DFT results

1. LaYCu4Si4 (Cmmm): HSE12s bulk modulus 109 GPa
2. PdNi2Ge2 (Pm): PBEsol bulk modulus 169 GPa
3. TlNiGaF6 (P312): PBEsol bulk modulus 43 GPa
4. ZnAl2Se2S2 (P-42m): PBEsol bulk modulus 52 GPa